DFT results

Q: What does PET-MAD-S 1.6 (machine-learned potential) give for a two-dimensional structure of Ta₃CSe₃ (space group R3̄) (1 layer) (remark: doubtful: it includes the strain energy of another functional's geometry)?
A: The E_f is -0.79 eV/atom.

Task: estimate the r2SCAN result for Ga₄Ir₂Sc₃ (space group C2/m).
Answer: E_f -0.88 eV/atom

Q: What does HSE06 give for ZnIn2S4 (space group P-42m)?
A: The E_f is -0.75 eV/atom.

Q: What does PBEsol give for Ni₂Co₃ (space group R3̄m)?
A: The E_f is 0.00 eV/atom.